First-principles data

Q: What does r2SCAN+U give for La₄O₂₂Si₄Ti₅ [C2/m]?
A: The elastic constant C44 is 48.6 GPa, the elastic constant C55 is 90.0 GPa, the elastic constant C66 is 87.1 GPa, the elastic constant C15 is -1.8 GPa, the elastic constant C25 is 1.8 GPa and the elastic constant C35 is -1.5 GPa.

Task: estimate the r²SCAN result for Sc4Co3Ir [Pmmm].
Answer: E_f -0.5 eV atom⁻¹

Q: What does r²SCAN give for the 197Au Mössbauer spectrum of ScAgAuZn [F-43m]?
A: The Au Mössbauer ΔEQ is 0.00 mm/s.

Q: What does r2SCAN+rVV10 give for Br₃Ca₂SbYb [P4/mmm]?
A: The E(VB) − E(VB−1) is 0.00 eV.

Task: estimate the r²SCAN result for Au₅Ba₂Ge₂ [P4/mmm].
Answer: number of electrons in occupied 5p states per Ba atom 6.0, normalized first moment of the occupied Ba 5p projected density of states about EF -14.45 eV, number of electrons in occupied 5d states per Au atom 9.7, normalized first moment of the occupied Au 5d projected density of states about EF -4.81 eV, number of electrons in occupied 4s states per Ge atom 1.6 and normalized first moment of the occupied Ge 4s projected density of states about EF -9.41 eV

Task: estimate the r²SCAN result for Ga₄GePt₃Sr₂ [P4̄m2].
Answer: strontium 4d density of states at the Fermi energy per eV per strontium atom 0.46, platinum 5d density of states at the Fermi energy per eV per platinum atom 0.28, gallium 4s density of states at the Fermi energy per eV per gallium atom 0.064, gallium 4p density of states at the Fermi energy per eV per gallium atom 0.49, germanium 4s density of states at the Fermi energy per eV per germanium atom 0.086 and germanium 4p density of states at the Fermi energy per eV per germanium atom 0.27

Task: estimate the r²SCAN result for K₃O₈RbSe₂ [P3̄m1].
Answer: mh (∥ ab) 11 m₀ and c-axis hole mass mh,c 19 m₀

Q: What does r²SCAN give for Cr₂MnNZn [Amm2]?
A: The plasma frequency is 1.67 eV, the vF,rms is 2.76 ×10⁵ m/s, the electrical resistivity times electron MFP is 50.9 ×10⁻¹⁶ Ω m², the minimum unscreened plasma frequency is 1.46 eV, the plasma frequency along the direction where it is highest is 1.78 eV and the electrical resistivity times electron mean free path (ρ·λ) for transport along the best axis is 45.9 ×10⁻¹⁶ Ω m².